Calculated properties

Within r2SCAN+rVV10, the etch step HF(g) → F (on 1 Zn) + H (on 1 O) (HF splitting its H-F bond, starting over Zn and O) on amorphous InGaZnO4 with an unpassivated surface (1.16 nm² cell) (remark: one patch of a glass that a learned potential made) is found to have a change in zero-point energy on adsorption, before reaction of 0.07 eV and a ZPE(product) − ZPE(separated reactants) of 0.10 eV.
The reaction Si-H* + SiH3(NSi2H6) → Si-NSi2H6* + SiH4 (ligand's swap with surface hydrogen) on Si(100)-(2×1), with one H on each dimer atom (1.18 nm² cell) was studied in r2SCAN+rVV10, where its ΔZPE_ads (pre-reaction state) equals 0.03 eV and its change in zero-point energy from isolated reactants to isolated products equals -0.03 eV.
Within r2SCAN+rVV10, the etch step (*C)3SiH + Br(g) → (*C)3Si• + HBr(g) (Br• taking H) on (0001)-oriented 4H-SiC in which every outermost silicon atom carries one hydrogen atom (0.98 nm² cell) (remark: on the hexagonally stacked one of this polytype's two terraces; without the halogen atom's spin-orbit coupling) is found to have a vibrational zero-point correction to ΔE_ads of the unreacted molecule of -0.07 eV and a zero-point contribution to ΔE_rxn from separated reactants to separated products of -0.08 eV.
Within r2SCAN+rVV10, the etch step *GaCl2 + HF(g) → *GaCl2-F + H (on 1 N) (HF splitting its H-F bond) on GaN(0001), with three Cl for every four top Ga atoms (1.05 nm² cell) (remark: the polar slab has an unscreened field) is found to have a change in zero-point energy on adsorption, before reaction of 0.06 eV.
Within r2SCAN+rVV10, the ligand transfer F* + AlCl(CH3)2 → CH3* + AlFCl(CH3), which hands CH3 to a top Zr atom (originally bonded to 6 F; already with 2 CH3 in place of as many F) on ZrF4 (β polymorph), (100) surface (1.54 nm² cell) is found to have a change in zero-point energy on adsorption, before reaction of 0.06 eV.
The etch step (*Ge)GeCl3 + HCl(g) → *GeH + GeCl4(g) (HCl breaking the last Ge-Ge back bond; once the site has reacted with 2 HCl) on Ge(111), with one Cl on each top Ge atom (1.25 nm² cell) was studied in r2SCAN+rVV10 (remark: includes the strain of a crowded layer), where its change in zero-point energy on adsorption, before reaction equals 0.02 eV.
The ligand transfer F* + AlCl(CH3)2 → CH3* + AlFCl(CH3), which hands CH3 to a top Al atom (originally bonded to 6 F) on α-AlF3(01-12) at its sixfold site (1.92 nm² cell) was studied in r2SCAN+rVV10, where its change in zero-point energy on adsorption, before reaction equals 0.06 eV and its zero-point vibrational energy correction to the overall reaction energy, separated reactants to separated products equals 0.00 eV.
The reaction GeCl2(g) → GeCl2* (addition to dangling bonds; the Ge atom bridges the two sites) at the two atoms of one dimer (bare Ge and bare Ge) on otherwise Cl-terminated Si(001)-(2×1) (2.36 nm² cell) was studied in r2SCAN+rVV10 (remark: one of the step's bonds has already formed), where its zero-point vibrational contribution to ΔE_ads in the pre-reaction state equals 0.03 eV.
The etch step (*O)3SiF + F2(g) → (*O)2SiF2 + *OF (F2 breaking the Si-O back bond) on hydroxylated low-cristobalite SiO2(101) with 4.9 non-geminal silanols per nm² (1.63 nm² cell) was studied in r2SCAN+rVV10, where its change in zero-point energy on adsorption, before reaction equals 0.02 eV and its ZPE(product) − ZPE(separated reactants) equals 0.03 eV.
Within r2SCAN+rVV10, the reaction Zn(CH3)2(g) → ZnCH3* + CH3* (dissociative adsorption; ZnCH3 goes to the As atom and CH3 to the Ga atom) at a threefold atom at the trench's edge and the dimer atom that it bears (bare Ga and bare As) on clean (001) surface of GaAs in the β2(2×4) structure (2.55 nm² cell) is found to have a zero-point vibrational contribution to ΔE_ads in the pre-reaction state of 0.02 eV and a ZPE contribution to the overall reaction energy, from the separated reactants to the product of 0.05 eV.
The etch step *Sr + *OH + HCl(g) → *Sr-Cl + H2O(g) (HCl turning OH into H2O, with its Cl going to Sr; once the site has reacted with 1 HCl) on clean tetragonal SrTiO3(001) with SrO as the outermost layer (1.21 nm² cell) was studied in r2SCAN+rVV10, where its change in zero-point energy on adsorption, before reaction equals 0.01 eV and its zero-point vibrational energy correction to the overall reaction energy, separated reactants to separated products equals 0.05 eV.
The etch step Br2(g) → Br (on 1 Hf and 1 O) + Br (on 2 Hf) (Br2 breaking its Br-Br bond) on bare (-111) surface of monoclinic HfO2 (1.31 nm² cell) was studied in r2SCAN+rVV10, where its change in zero-point energy on adsorption, before reaction equals 0.02 eV and its ZPE(product) − ZPE(separated reactants) equals 0.02 eV.
The reaction RuO4 → RuO3* + O* (dissociative adsorption) on bare Pt(111) (1.07 nm² cell) was studied in r2SCAN+rVV10 (remark: a structure isn't fully relaxed; its electronic state is in doubt), where its zero-point vibrational contribution to ΔE_ads in the pre-reaction state equals -0.01 eV.
The etch step *InF + F2(g) → *InF-F + F (on 1 P) (F2 splitting its F-F bond; once the site has reacted with 1 F2) on bare InP(110) surface (1.47 nm² cell) was studied in r2SCAN+rVV10, where its change in zero-point energy on adsorption, before reaction equals 0.02 eV and its ZPE(product) − ZPE(separated reactants) equals 0.04 eV.